Compound, System, Functional, Remark, "In 3d5/2 binding energy (referenced to the vacuum level of the adsorbate-free surface, calibrated to one measured line) [eV]"
bare bixbyite In2O3(111), "surface In atom (bonded to 5 O, and to F of the adsorbate; 0.9 Å below the adsorbate-free surface's top heavy atom) beside reacted WF6 (split into F5W (on In and O) and F (on In)), coverage 0.56 per nm²", PBEsol ΔSCF on r2SCAN+rVV10 geometries, "its lab check passed, but had no case like this; its calibration, in a metal, may not carry over; other products may be lower", 449.23